A Mo-for-Si substitution in 4H-SiC (4H polytype, charge +1, spin 1/2, on the quasi-cubic site of Si, about Cs symmetry, nucleus: C with 4 Si at 1.88 to 1.89 Å, 4.84 Å from the atom with the most spin, mean of 2 alike) was studied in HSE06, where its smallest-magnitude principal value of the ¹³C hyperfine tensor equals 1.82 MHz, its principal ¹³C hyperfine coupling constant of intermediate magnitude equals 1.83 MHz, its principal ¹³C hyperfine coupling constant of largest magnitude equals 3.30 MHz and its core-polarization contribution to the ¹³C isotropic hyperfine coupling constant equals -0.30 MHz.

Within HSE06, Zr on C's site in C (space group Fd-3m) (charge -1, spin 1/2, about D2d symmetry, nucleus: C with 4 C at 1.53 to 1.57 Å, 2.96 Å from the atom with the most spin, mean of 8 alike) is found to have a smallest-magnitude principal value of the ¹³C hyperfine tensor of 5.54 MHz, a principal ¹³C hyperfine coupling constant of intermediate magnitude of 5.75 MHz, a principal ¹³C hyperfine coupling constant of largest magnitude of 6.99 MHz and a core-polarization contribution to the ¹³C isotropic hyperfine coupling constant of 0.35 MHz.